Computed values

Calculations on Mn5Te4O12Cl2 (P21/c) with r²SCAN+U+rVV10 yield a monolayer E_vac − E_VBM of 6.04 eV, a single-layer electron affinity of 3.20 eV, a single-layer total magnetization of 5 μB per formula unit, a layer thickness d (between outermost atomic centres) of 8.10 angstrom, a layer-to-layer distance in the crystal of 8.13 angstrom and a shortest interlayer contact of 3.17 angstrom.
With r2SCAN, we obtain for a random substitutional alloy of Cu2ZnSi0.125Sn0.875S4 (Pmn21) a mean nearest-neighbour Si–S distance of 2.17 angstrom and a mean nearest-neighbour Sn–S distance of 2.43 angstrom.
Calculations on a (103)-oriented surface of Ru2LaGe2 (I4/mmm) (outermost layer Ru, subsurface Ge) with r2SCAN yield an outward shift δz of outer Ru atoms with respect to mid-slab of -0.21 angstrom.
Calculations on Li on the Sr site in ZrSr6O8 (Fm-3m) with DD-RSH-CAM yield an E(+1/0) - E_VBM of 2.17 eV, an E_CBM - E(+1/0) of 4.75 eV, an E(0/-1) - E_VBM of 2.29 eV and an E_CBM - E(0/-1) of 4.63 eV.
With r²SCAN+rVV10 with HSE06 band edges, we obtain for an In-on-Cu antisite in In3CuP2Te2 (P-4m2) (at the defect's most favorable μ limit) (remark: further charges may be stable) a formation energy with the Fermi level at midgap of 0.77 eV.
With HSE06, we obtain for Fe on the Mg site in Zn2MgSe3 (Cc) an E(+1/0) - E_VBM of 0.44 eV and an E_CBM - E(+1/0) of 2.34 eV.
Calculations on a (10-11)-oriented surface of GaNbHfC (P-3m1) (outermost layer Hf, subsurface C and, on the other side, outermost layer Ga, subsurface Nb and C) with r2SCAN yield an average surface energy of the two slab faces of 2.23 J m-2 and a mean tensile surface stress averaged over in-plane directions of 1.7 N/m.
Calculations on a Cl-on-Se antisite in Hg3Se2Cl2 (I213) (at the defect's most favorable μ limit) with r²SCAN+rVV10 with HSE06 band edges yield a formation energy with the Fermi level at midgap of 0.38 eV.
Calculations on a (10-1)-oriented surface of titanium(III) borate (C2/c) (outermost layer O, subsurface TiBO) with r²SCAN+U yield a Ti magnetic moment (topmost sites, within atomic spheres) of 0.70 μB.
Calculations on a neutral Fe vacancy in GaFe6Si (P4/mmm) (1a position, fractional coordinates 0, 0, 0, iron-rich environment) with r2SCAN yield a defect formation energy of 0.8 eV.
Calculations on Sb on the Te site in dipotassium tritelluride (Pnma) (Wyckoff 4c, x = 0.38, y = 0.25, z = 0.19) with r²SCAN+rVV10 with HSE06 band edges (remark: further charges may be stable) yield a free-to-bound emission linewidth at 300 K (hole capture in charge state -1) of 0.27 eV.
Calculations on a (112)-oriented surface of Ga2InZn2 (I4/mmm) (outermost layer Zn, subsurface InGa2) with r2SCAN yield an electron work function of 4.2 eV.
Calculations on a Te vacancy in Zn2TeSe (R3m) with DD-RSH-CAM yield an E(+2/0) - E_VBM of 0.74 eV, an E_CBM - E(+2/0) of 1.26 eV, an E(0/-2) - E_VBM of 1.95 eV and an E_CBM - E(0/-2) of 0.05 eV.
Calculations on a (-112)-oriented surface of Nb3Y11O24 (P1) (outermost layer O, subsurface 5 O, from the bulk band edges) with HSE06 yield an electron affinity of 2.4 eV.
Calculations on Mg on the Si site adjacent to Ge on the Si site in beta-trisilicon tetranitride with r2SCAN (remark: Ge_Si–Mg_Si(-2) is lower with its parts further apart) yield an E(d = 3.89 Å) − E(nearest pair) for q = -2 (lowest found) of -0.20 eV.
Calculations on V on Zn's site in SrZn2Sb2 (P-3m1) (in the growth that favours it most) with r²SCAN+rVV10 with HSE06 band edges (remark: further charges may be stable) yield an energy of formation for net charge +2 with the electron chemical potential at the VBM of 1.35 eV, an energy of formation for net charge +1 with the electron chemical potential at the VBM of 0.69 eV, an energy of formation for net charge 0 with the electron chemical potential at the VBM of 0.64 eV and an energy of formation for net charge -1 with the electron chemical potential at the VBM of 1.23 eV.